Calculated properties

We ran PBEsol+DMFT on the Ti-Pd-In compound Ti$_{2}$PdIn (No. 123) and found that its maximum dynamically screened moment of a d shell in the paramagnetic state is 0.371 μ_B, its maximum equal-time d-shell moment is 1.693 μ_B and its quasiparticle mass enhancement is 1.368.

When the Zr-Co-Al-In compound Zr$_{3}$Co$_{6}$AlIn$_{2}$ (No. 71) is calculated with PBEsol+DMFT, the maximum dynamically screened moment of a d shell in the paramagnetic state is 0.482 μ_B, the maximum equal-time d-shell moment is 1.466 μ_B and the quasiparticle mass enhancement is 1.953.

When VN2S6 (R3) (+1.5% biaxial strain in the (0001) plane) is calculated with PBEsol+DMFT, the maximum dynamically screened moment of a d shell in the paramagnetic state is 0.155 μ_B, the maximum equal-time d-shell moment is 1.782 μ_B and the quasiparticle mass enhancement is 1.063.

When C1 N1 Nb1 Ti1 (No. 25) is calculated with PBEsol+DMFT, the maximum dynamically screened moment of a d shell in the paramagnetic state is 0.154 μ_B, the maximum equal-time d-shell moment is 1.609 μ_B and the quasiparticle mass enhancement is 1.146.

When C4 Si3 Ti1 (No. 25) ((001)-plane biaxial strain: -0.5%) is calculated with PBEsol+DMFT, the maximum dynamically screened moment of a d shell in the paramagnetic state is 0.027 μ_B and the maximum equal-time d-shell moment is 1.430 μ_B.

When the hafnium titanium phosphide HfTiP (No. 129) is calculated with PBEsol+DMFT, the maximum dynamically screened moment of a d shell in the paramagnetic state is 0.180 μ_B, the maximum equal-time d-shell moment is 1.637 μ_B and the quasiparticle mass enhancement is 1.162.

We ran PBEsol+DMFT on 1T-MoTe$_{2}$ and found that its maximum dynamically screened moment of a d shell in the paramagnetic state is 0.136 μ_B, its maximum equal-time d-shell moment is 1.838 μ_B and its quasiparticle mass enhancement is 1.166.

When C1 Mo1 N1 Ta1 (No. 44) is calculated with PBEsol+DMFT, the maximum dynamically screened moment of a d shell in the paramagnetic state is 0.000 μ_B, the maximum equal-time d-shell moment is 1.695 μ_B and the quasiparticle mass enhancement is 1.065.

When AlB2-type VB$_{2}$ (No. 191) (shear strain of +1.5% between the [0001] and [1$\bar{1}$00] directions) is calculated with PBEsol+DMFT, the maximum dynamically screened moment of a d shell in the paramagnetic state is 0.162 μ_B, the maximum equal-time d-shell moment is 1.763 μ_B and the quasiparticle mass enhancement is 1.187.

We ran PBEsol+DMFT on the Cr-Co-Pt compound CrCoPt$_{2}$ (No. 123) and found that its maximum dynamically screened moment of a d shell in the paramagnetic state is 3.438 μ_B and its maximum equal-time d-shell moment is 3.708 μ_B.

We ran PBEsol+DMFT on the Mn-Fe-Co-Al compound Mn$_{2}$FeCoAl$_{8}$ (No. 139) and found that its maximum dynamically screened moment of a d shell in the paramagnetic state is 0.960 μ_B, its maximum equal-time d-shell moment is 2.040 μ_B and its quasiparticle mass enhancement is 2.089.

We ran PBEsol+DMFT on the W-Nb compound W$_{2}$Nb (No. 65) and found that its maximum dynamically screened moment of a d shell in the paramagnetic state is 0.000 μ_B, its maximum equal-time d-shell moment is 1.701 μ_B and its quasiparticle mass enhancement is 1.022.